{"compound": "MgCdO2", "space_group": "Pmmn", "method": "GGA-PBEsol", "volume [Å³ per atom]": 11.3}
{"compound": "Ag2 Ba1 Ge1 S3 Se1", "space_group": "P2₁", "method": "r²SCAN", "volume [Å³ per atom]": 24.7}